DFT results

## low-density amorphous SiO2 with a single Li interstitial, charge state q = +1, lowest-energy site per supercell, averaged over supercells
r2SCAN meta-GGA results
remark: this method missed its lab check; the glass is a bond-switching model
distance from Li to its nearest atom: 2.00 Å

## gas-phase reaction Si(CH3)3(OCH3) + Si(OOH)(OSiH3)3 → Si(CH3)3(OOSi(OSiH3)3) + CH3OH, second reactant: a molecular model of a hydroperoxide; surface modeled: silica
PBE0-D3(BJ)//ωB97X-D3(BJ) results
remark: not checked against measurements
reaction enthalpy at 298 K: -11.4 kJ/mol

## HCO* dissociation to CO* + H* on the Al3Sc(111) surface exposing both Al and Sc
rev-vdW-DF2 results
C-H distance in the transition state (breaking bond): 1.43 Å
magnitude of the transition state's imaginary frequency (rigid slab): 613 cm-1
net Bader charge on the adsorbate in the transition state: -0.90 e
zero-point correction to the forward barrier: -0.15 eV

## gas-phase reaction Rh(thd)(cod) + H2 → RhH(cod) + Hthd, cod: 1,5-cyclooctadiene, thd: 2,2,6,6-tetramethyl-3,5-heptanedionato
transition-state theory on ωB97M-V//PBE0-D3(BJ) results
remark: not checked against measurements; the saddle lies below the separated products; oxidative addition wasn't searched
log10 of the rate per molecule in s⁻¹ under 100 Pa of the co-reactant (200 °C): -8.4
log10 of the rate per molecule in s⁻¹ under 100 Pa of the co-reactant (300 °C): -6.2
log10 of the rate per molecule in s⁻¹ under 100 Pa of the co-reactant (400 °C): -4.7

## HfO2 (polar orthorhombic Pca2₁) doped with Fe on 6.25% of the cation sublattice and charge-balanced by vacancies on 1.56% of O sites, σ = 0, Hf30Fe2O63 SQS (one configuration), homogeneous P reversal through P4_2/nmc
HSE06 on r2SCAN+rVV10 geometries results
remark: the tetragonal structure is distorted
theoretical band gap (at the transition state): 3.85 eV

## niobium mononitride in P-6m2, Ru_{i}
PBEsol on r2SCAN geometries results
remark: not checked against measurements
solution energy (against bulk Ru): 10.48 eV

## silicon carbodiimide nitride in Aea2, S_{N}, on the 8b site with 1 C neighbours at a mean 1.21 Å, with chemical potentials relative to the elements of 0 eV for S and 0 eV for N
r2SCAN with HSE06 band edges results
remark: the host itself is unstable; the chemical potentials are unsure; not converged with the cell's size; not checked against measurements
formation energy with Fermi level at valence band top (charge +1): -0.15 eV
formation energy with Fermi level at valence band top (charge 0): 2.48 eV
formation energy with Fermi level at valence band top (charge -1): 6.19 eV
formation energy with Fermi level in mid gap: 2.48 eV

## Ga2O3 in the amorphous state, O atom (bonded to 4 Ga at 1.89 to 2.22 Å), no defects, quench #3
r2SCAN meta-GGA results
remark: such values missed their lab check; a learned potential made the glass
quadrupole coupling C_Q of ¹⁷O: -2.45 MHz
field-gradient asymmetry η: 0.74

## 3C-SiC (F-43m) with Ga on 3.7% of the C sites (1.8×10²¹ cm⁻³), periodic array of neutral dopants, at the undoped r2SCAN lattice, no spin-orbit coupling
TASK on r2SCAN geometries results
remark: not checked against measurements; the valence band edge is ill-defined
shift on doping of the lowest level into which the valence band edge splits (majority spin): -0.263 eV
spectral weight of the lowest level into which the valence band edge splits (majority spin): 74 %
shift on doping of the second-lowest level into which the valence band edge splits (majority spin): 1.517 eV
spectral weight of the second-lowest level into which the valence band edge splits (majority spin): 21 %

## moly disilicide in I4/mmm, mode I cleavage on (112), C11b phase, cleavage between adjacent Si layers, interlayer spacing 0.67 Å
r2SCAN meta-GGA results
rigid separation energy (at a rigid opening of 1.05 Å): 3.570 J/m²
rigid separation energy (at a rigid opening of 1.4 Å): 4.502 J/m²
rigid separation energy (at a rigid opening of 1.9 Å): 5.123 J/m²
rigid separation energy (at a rigid opening of 2.6 Å): 5.434 J/m²
rigid separation energy (at a rigid opening of 3.6 Å): 5.578 J/m²
rigid separation energy (rigidly separated, far apart): 5.639 J/m²

## clean (111) facet of Pt, reaction Hf(NMe2)4 → C8H23HfN4* + H* (by C-H scission; Hf(NMe2)4 = tetrakis(dimethylamido)hafnium) at a full inhibitor layer of 3-hexyne (bound by hexyne → C6H9* + ½ H2; 3.0 per nm²), 1.67 nm² periodic slab model
r2SCAN+rVV10 results
reacting C-H distance at the transition state: 1.81 Å
reacting H-Pt distance at the transition state: 2.98 Å
reacting C-Pt distance at the transition state: 3.43 Å

## zinc-blende indium(III) arsenide in F-43m, Y_{In}, 1 × 10²⁰ neutral defects per cubic centimeter
HSE06 (partly with r2SCAN force constants) + T-matrix and Boltzmann transport results
remark: the same calculation in r2SCAN missed its lab check
mean phonon-defect scattering rate from the mass change alone (0.5 THz): 0.0029 ns⁻¹
mean phonon-defect scattering rate from the mass change alone (1 THz): 0.071 ns⁻¹
mean phonon-defect scattering rate from the mass change alone (1.5 THz): 1.1 ns⁻¹
mean phonon-defect scattering rate from the mass change alone (2 THz): 4.0 ns⁻¹